DFT results

Within OFR2, IrGeTe4 (P2/m) (remark: doubtful: it includes the strain energy of another functional's geometry) is found to have a formation energy of -0.20 eV atom⁻¹.

Within PBEsol+DMFT, Ir6NiRu (P4/mmm, No. 123) is found to have a long-time d-shell moment in the paramagnet (maximum over sites) of 0.170 Bohr magnetons, a largest equal-time local magnetic moment of any d shell of 1.558 Bohr magnetons and a mass enhancement factor of 1.121.

BiSn3 (I-42d, No. 122) was studied in AM05, where its formation energy equals 0.02 eV atom⁻¹.

Within AK13, AsFO (P21, No. 4) (biaxial ε∥ = +0.5%, (010) plane) is found to have a harmonic average of the effective mass of holes over crystal directions of 2.141 m_0.

Within r2SCAN meta-GGA, Cu2SnSeS2 (Cc) is found to have a V/N of 21.0 Å³/atom.

ClCuLaO7Sb2 (P4/mmm, No. 123) (under 3 GPa) was studied in HSE06 hybrid DFT, where its theoretical VBM–CBM gap equals 0.00 eV.

FeInRh2 (Fm-3m, No. 225) was studied in DFT (PBEsol), where its mean density of states in a window of roughly ±0.4 eV centred on EF equals 1.015 states/eV per atom, its spin polarization around the Fermi energy equals -75.81 %, its largest atomic spin magnetic moment equals 3.209 Bohr magnetons, its MAE (positive for easy axis) equals 0.000 meV/atom, its Ku equals 0.000 MJ/m³ and its mL (most magnetic element) equals 0.095 Bohr magnetons.

Within WC, Na3NiO2 (P42/mnm, No. 136) (ferromagnetic (001) sheets with alternating magnetization) (remark: doubtful: it includes the strain energy of another functional's geometry) is found to have a total energy minus that of the run with ferromagnetic starting moments of 7.22 meV per Ni atom.

D022 vanadium trialuminide was studied in r2SCAN-L, where its V/N equals 14.3 Å³/atom.

Within BLYP, AgFeP (P4/nmm, No. 129) (under 1.5 GPa) is found to have a mean density of states in a window of roughly ±0.2 eV centred on EF of 0.278 states/eV per atom.

PbHg2STe2 (Imm2) was studied in r2SCAN meta-GGA (remark: doubtful), where its effective mass of electrons equals 0.24 m_0.

Within DFT (PBEsol), CdPb2S4Sn (R-3m, No. 166) is found to have a V/N of 23.6 Å³/atom.

ordered Zn0.5Hg0.5S0.25Se0.75 (R3m, No. 160) was studied in PET-OMat-S (machine-learned potential), where its V/N equals 26.1 Å³/atom.

Within DFT (PBEsol), O4SnTi (Cc, No. 9) (remark: doubtful) is found to have a harmonic average of the effective mass of holes over crystal directions of 4.433 m_0.

ordered Mg0.5Cd0.5SnSb2 (I-4, No. 82) (in the MgZnSn2Sb4 lattice) was studied in r2SCAN meta-GGA, where its theoretical lowest direct band-gap energy E_dir equals 0.580 eV.

C26H12Br4GaS14 (P21/m) (+1.6% biaxial strain in the (001) plane) was studied in rVV10, where its mean density of states in a window of roughly ±0.4 eV centred on EF equals 0.060 states/eV per atom, its strain-induced change in total energy equals 0.500 meV/atom and its mean in-plane stress σ∥ (positive = tensile) equals 0.266 GPa.

A two-dimensional (2D) nanosheet of Ga2InSe2Te (in-plane uniaxial ε = +3%, ⊥ shortest lattice translation) was studied in DFT-LDA (remark: doubtful), where its electron affinity (EA) equals 4.25 eV.

GeNiV (I4/mmm, No. 139) (in the TiVGe lattice) was studied in DFT-LDA, where its theoretical VBM–CBM gap equals 0.00 eV.

CaGa4O7 (C2/c, No. 15) (uniaxially strained by +2.4% along [100], zero transverse strain) was studied in GFN1-xTB (tight binding), where its strain-induced change in total energy equals 3.182 meV/atom and its uniaxial normal stress (compression negative) equals 3.167 GPa.

C4H10Te (P1) was studied in r2SCAN+D3(BJ), where its harmonic average of the effective mass of holes over crystal directions equals 2.812 m_0.

ordered Sr2Zn0.5Cd0.5Si2OS6 (P-4, No. 81) (uniaxial [100] strain of +2%) was studied in HSE06 hybrid DFT, where its effective mass of electrons equals 0.36 m_0.

Within PBEsol+SOC, kotulskite (palladium monotelluride) (+1.5% shear, axes [1-100] and [0001]) is found to have a mean density of states in a window of roughly ±0.2 eV centred on EF of 0.500 states/eV per atom and an average band velocity magnitude at EF of 5.573 10⁵ m/s.

Ag5BiO5 (C2/m) was studied in DFT (PBEsol), where its mean density of states in a window of roughly ±0.4 eV centred on EF equals 0.343 states/eV per atom.

Ba5MgSTe5 (Cm, No. 8) was studied in PET-OMat-S+D3(BJ) (machine-learned potential), where its V/N equals 38.5 Å³/atom.

Within revTPSS, CuIr (Pm-3m, No. 221) is found to have a mean density of states in a window of roughly ±0.2 eV centred on EF of 1.214 states/eV per atom, an average band velocity magnitude at EF of 3.732 10⁵ m/s, a spin polarization around the Fermi energy of -6.22 % and a largest atomic spin magnetic moment of 0.634 Bohr magnetons.

Hg2Te7Zn5 (I-4m2, No. 119) was studied in MACE-MPA-0+D3(BJ) (machine-learned potential), where its V/N equals 30.4 Å³/atom.

Fe3Ga4Mn (R3, No. 146) was studied in r2SCAN meta-GGA, where its net spin moment equals 1.19 μB per atom.

Within DFT (PBEsol), Al4CuRu (P4/mmm, No. 123) (biaxial ε∥ = +2.25%, (001) plane) is found to have a V/N of 16.6 Å³/atom.

Co2Cu3Ni2 (Imm2, No. 44) (uniaxial [001] strain of -1%) was studied in HSE06 hybrid DFT, where its mean density of states in a window of roughly ±0.2 eV centred on EF equals 0.340 states/eV per atom, its spin polarization around the Fermi energy equals -33.91 % and its largest atomic spin magnetic moment equals 2.206 Bohr magnetons.

Within r2SCAN meta-GGA, BiPd2Y (P4/mmm, No. 123) (67% unlike-species pairs, P4/mmm ordering) is found to have a V/N of 20.7 Å³/atom.

Ni2AgCu5 (C2/m) was studied in r2SCAN meta-GGA, where its lattice parameter a equals 16.79 angstrom, its b lattice parameter equals 2.582 angstrom, its c lattice constant equals 4.415 angstrom, its volumetric mass density equals 9.449 g/cm³, its mean nearest-neighbor separation equals 2.496 angstrom and its lattice parameter β (conventional cell) equals 94.26 deg.

When unstrained Ag3Sn (Pmmn) is measured, the band gap is 0 eV (a metal, no gap). ε-Ag3Sn (biaxial ε∥ = -1%, (100) plane) was studied in HISS, where its theoretical VBM–CBM gap equals 0.00 eV.